[DFT (PBEsol)] TiAl (P4/mmm, no. 123), aluminum atoms randomly occupying titanium lattice sites, concentration 6% on the titanium sublattice, 2.9 per 100 sites overall: closest Ti···Ti contact = 2.75 Å, minimum interatomic distance r_min for Ti-Al pairs = 2.69 Å, closest Al···Al contact = 2.76 Å
[DFT (PBEsol)] a-Ti20Si80, melt-quench model (remark: a learned potential made the glass): Ti–Ti distance of closest approach = 2.80 Å, shortest d(Ti–Si) = 2.44 Å, Si–Si distance of closest approach = 2.28 Å